DFT results

## monoclinic In3AsSe3 (Cm), elements: As and Se
r2SCAN+rVV10 results
ΔE for the lowest-energy As↔Se site swap: 0.39 eV